DFT results

According to DFT-r2SCAN, a cubic GaP(110) slab (F4̄3m) (slab thickness 19.3 Å, 1×1 surface unit cell, geometry optimized, interplanar distance at the cut 1.93 Å, mixed Ga/P termination on both faces, Ga at depth 2.04 Å from the uppermost atom) has an outward displacement from the bulk site of 0.08 Å, a lateral displacement from the bulk site of 0.03 Å, a Bader charge of 0.88 e and a shortest Ga-P distance of 2.363 Å.
According to RPBE ΔSCF on r²SCAN+rVV10 geometries, a surface O atom (bonded to H, and to Si of the adsorbate; 1.7 Å above the adsorbate-free surface's top heavy atom) beside reacted SiH3(NiPr2) (split into C6H14NSi (on Ir and O), 2 × H (on Ir) and OH (with O from the slab, with no bond to the surface)) on Ir(111)-(2×2) with 0.25 ML of O in fcc sites (θ = 0.98 nm⁻²) (remark: its lab check passed, but had no case like this; other products may be lower) has a core-level O 1s binding energy (from the Fermi level, calibrated to one measured line) of 531.13 eV.
At the RPBE on rescaled r²SCAN geometries level, an isolated [100] wire in vacuum, 0.62 nm in diameter, of tetragonal NbAs (I4₁md) (6 atoms per unit cell, composition Nb₃As₃, T = 300 K, transport along the wire axis) (remark: not checked against measurements) shows a ballistic conductance (Fermi level shifted by -0.2 eV) of 4.98 G₀, a ballistic conductance (Fermi level shifted by -0.1 eV) of 4.90 G₀, a ballistic conductance (Fermi level shifted by +0.1 eV) of 4.97 G₀ and a ballistic conductance (Fermi level shifted by +0.2 eV) of 4.52 G₀.
At the rev-vdW-DF2//r²SCAN+rVV10 level, the etch step (*N)3Si(NH2) + HF(g) + NH3(g) → (*N)2SiF(NH2) + *NH + NH3(g) (HF breaking the Si-N back bond, with NH3 as the proton's relay) on amorphous Si3N4 with 4.3 NH2 and 4.3 NH per nm² (at the Si that starts bonded to N at 1.72, N at 1.75, N at 1.77 and N at 1.77 Å, whose 1.77 Å bond breaks, 1.16 nm² cell) (remark: not checked against measurements; its edge-sharing tetrahedra may be unusually reactive; one patch of a glass that a learned potential made; one site of one small amorphous model; the surface is metastable, as it has a lower form) shows a reaction energy (from the separated reactants to the separated products) of -1.05 eV, a reaction energy (from the separated reactants to the adsorbed products, before desorption) of -1.40 eV and a desorption energy of the gaseous product of 0.36 eV.
According to DFT-PBEsol, a stack of monoclinic HfO2(010) between W(110) electrodes with 5.6 more O per nm² (interface #1) (remark: one small model of the interface; the same calculation in HSE06 failed its lab check on electron barriers) has a hole barrier from the Fermi level to the oxide's VBM of 3.14 eV.
According to ωB97X-D3(BJ), the product complex of the gas-phase reaction RuCp2 + SiH(NH2)3 → RuHCp + Si(NH2)3(cyclo[CHCHCHCHCH]) (singlet; second reactant: a molecular model of a hydride on nitride; surface modeled: silicon nitride) has a Ru-C distance (bond that the reaction breaks) of 2.12 Å, a Ru-C Mayer bond order (bond that the reaction breaks) of 2.45, a Si-H distance (bond that the reaction breaks) of 2.59 Å, a Si-H Mayer bond order (bond that the reaction breaks) of 0.00, a Ru-H distance (bond that the reaction forms) of 1.57 Å and a Ru-H Mayer bond order (bond that the reaction forms) of 0.77.
At the DFT-r2SCAN level, interfacial Mg in the Cu(111)/N-TiN(111) coincidence interface (N-terminated TiN) (solute on the most open Cu site, one per 0.66 nm², 4:3 cell match, 30° rotation, TiN strain -2.4% and -2.4%) (remark: not checked against measurements; an idealized interface, with no sites tried inside the TiN; the two sides sheared, so it depends on the coverage) shows a segregation energy from a substitutional site in bulk Cu (negative if bound) of -0.04 eV.
According to PBEsol ΔSCF on r²SCAN+rVV10 geometries, an O atom (in a molecule with no bond to the surface; bonded to H and C; donating an H bond to O) of intact adsorbed HCOOH on (101)-oriented α-cristobalite SiO₂ with a single-silanol surface concentration of 4.9 × 10¹⁴ cm⁻² (θ = 0.61 nm⁻²) (remark: not checked against measurements) has a core-level O 1s binding-energy shift (relative to O bonded to H and C in gaseous HCOOH) of -0.87 eV.
According to HISS, F on O's site in amorphous In-Zn oxide (In:Zn = 1:3) (Fermi level at the conduction band minimum, against ½F2 and ½O2) (remark: a learned potential made the glass; not checked against measurements; some sites trap no further electrons) has a standard deviation over sites of the formation energy (charge +1) of 0.41 eV.
At the RPBE//rev-vdW-DF2 level, CCC(C)O(ads) → CCCC(ads) + O(ads) on the Ru(101̄1) surface shows an activation barrier from the adsorbed reactant of 1.58 eV.
According to rev-vdW-DF2, tBuNH2 adsorbed on bare Rh(111) (adsorbed without dissociation, 1.01/nm²) (remark: the same calculation in r2SCAN+rVV10 missed its lab check) has an adsorption energy (negative if bound) of -1.44 eV.
According to HSE06 ΔSCF on r²SCAN geometries, the nearest metal to an H on metal at interstitial H (charge -1) in amorphous mixed oxide of indium, gallium and zinc in the atomic proportions 3:1:2 (remark: not checked against measurements; a learned potential made the glass; without the cell's charged background, about 0.2 eV higher per unit of positive charge; some sites aren't minima in HSE06; some sites include a lasting rearrangement of the glass; most sites probably have a lower form) has a core-level Zn 2p binding-energy shift (relative to its element's mean in the defect-free film, mean over the 4 sites where it's bonded to 3 O and 1 H) of -0.09 eV and a core-level Zn 2p binding-energy shift (relative to its element's mean in the defect-free film, mean over the 6 sites where it's bonded to 4 O and 1 H) of 0.07 eV.
According to DFT-r2SCAN, a Si vacancy near the interface of SiO2 on Si(001) under 1.5% biaxial tension (7.6 Å into the Si from interface 1, at a site bonded to 4 Si) (remark: one site in one model; the same calculation in HSE06 missed its lab check) has an effective correlation energy U (charge +1) of 0.47 eV and an effective correlation energy U (charge 0) of 0.32 eV.
At the G0W0@r²SCAN + r²SCAN relaxation energies level, Cuᵢ in B-Ta₂O₅ (remark: a lower state may be missing; less sure for a partly filled d or f shell; the host's gap is unsure; not converged with the cell's size; not checked against measurements) shows a transition level above valence band (+2/+1) of 2.88 eV.
At the LAK on r²SCAN geometries level, an O atom (bonded to 3 In and 1 Zn; 2.43 Å from the defect) at an O vacancy (charge 0; the missing O was bonded to 1 In and 3 Zn; nearest metals In at 1.5 Å, Zn at 2.0 Å, Zn at 2.1 Å, Zn at 2.2 Å and Ga at 3.9 Å) in amorphous InGaZnO4 (remark: such values missed their lab check; a learned potential made the glass) shows a quadrupole coupling C_Q of ¹⁷O of -2.17 MHz.
According to transition-state theory on PBEsol, a single Cu adatom on Cu(111) with 25% of the surface-layer atoms replaced by Ru (remark: not checked against measurements; the added element's arrangement is assumed; only a scale, as the barrier is under 3 kT) has a rate per path of hopping in the easiest direction (400 °C) of 2.2e+11 s⁻¹.